Compound & Space group & System & Functional & Remark & Result & observed \\
\hline
Zr2TiNbN4 & I4/mmm & - & DFT-PBEsol & - & compression modulus 289 GPa & - \\
CaLaCu4 & Imm2, orthorhombic & same cell size and shape as CaLaAu4 & HISS & - & density of states within about 0.2 eV of the Fermi energy 0.507 states/eV per atom & - \\
SrAuZn2Sn & I4mm & - & SG4 & - & E_f -0.4 eV/atom & - \\
Ga3BP4 & R3m & - & evGW@r2SCAN & - & computed energy gap 1.8 eV & - \\
Ga3InAs2Sb2 & Pmm2, orthorhombic & - & DFT (LDA) & - & compression modulus 59 GPa & - \\
YScCu2 & P4/mmm, tetragonal & - & HSEsol & - & softest optical mode frequency at q = 0 (negative if unstable) 103.1 cm⁻¹ & - \\
Mg4Pd3In & P4/mmm & - & DFT-PBEsol & without LO-TO splitting & ω_max(Γ) 293 cm⁻¹ & - \\
V6RuCo & Pm-3, cubic & - & HISS & - & density of states within about 0.2 eV of the Fermi energy 0.488 states/eV per atom & - \\
zircon-type YVO4 & - & - & DFT (r2SCAN) & - & lattice parameter along the a axis 7.131 Å; c 6.296 Å; ρ_calc 4.229 g/cm^3; mean nearest-neighbour distance 1.810 Å; average distance between V and its 4 nearest neighbours 1.711 Å & a = 7.144 Å (tetragonal), density 4.22 g/cm³ (298 K) \\
HfZrS4 & P-3m1, trigonal & under biaxial strain of +0.75% in the (0001) plane & DFT (LDA) & - & mean atomic volume 21 Å³ per atom & - \\
TiNb2CN2 & P-3m1, trigonal & - & PBEsol+DMFT & - & maximum long-time d-shell magnetic moment in the paramagnetic phase 0.099 μ_B; maximum equal-time d-shell moment 1.640 μ_B; mass enhancement factor 1.128 & - \\
KLiNb2O6 & R3, rhombohedral & - & hybrid DFT (HSE06) & doubtful & E_f -2.6 eV/atom & - \\
Zr2Fe2Al & Immm, orthorhombic & - & DFT (r2SCAN) & - & density of states within about 0.2 eV of the Fermi energy 0.643 states/eV per atom & - \\
WRu & R3, rhombohedral & same cell size and shape as WMo & LAK & - & density of states within about 0.2 eV of the Fermi energy 0.878 states/eV per atom & - \\
Ba2Mg2SeS3 & Pmm2, orthorhombic & under uniaxial strain of -1% in the [001] direction & DFT-PBEsol & - & total (electronic + ionic) dielectric constant 14 & - \\
K2SeS & P6_3mc, hexagonal & under biaxial strain of +4.5% in the (0001) plane & DFT (r2SCAN) & - & total (electronic + ionic) dielectric constant 8 & - \\
HgBe3S3Se & R3m & - & B3LYP & without LO-TO splitting & ω_max(Γ) 639 cm⁻¹ & - \\
RbAsTe2 & R3m & - & AK13 & doubtful & directional harmonic mean hole mass ⟨1/mh*⟩⁻¹ 1.460 m_e & - \\
Ag3Zn2 & C2/m, monoclinic & - & DFT (LDA) & - & density of states within about 0.4 eV of the Fermi energy 0.254 states/eV per atom & - \\
Ba4SbTe2I & I4/mmm, tetragonal & - & DFT (LDA) & - & mean atomic volume 41 Å³ per atom & - \\
Pt2Ge & P63/mmc & - & hybrid DFT (HSE06) & - & mean atomic volume 15 Å³ per atom & - \\
In5AlSb6 & P3m1 & - & DFT (r2SCAN) & - & ρ_calc 5.388 g/cm^3; mean nearest-neighbour distance 2.793 Å; lattice parameter along the a axis 4.575 Å; c 22.64 Å; ⟨d⟩ from the Sb site to its 4 NNs 2.812 Å & - \\
Sb2AlNAs2 & P3m1, trigonal & - & DFT (LDA) & - & mean atomic volume 22 Å³ per atom & - \\
PbAg2SiSTe3 & Cm, monoclinic & - & MACE-MPA-0 (machine-learned potential) & - & softest optical mode frequency at q = 0 (negative if unstable) 13.57 cm⁻¹ & - \\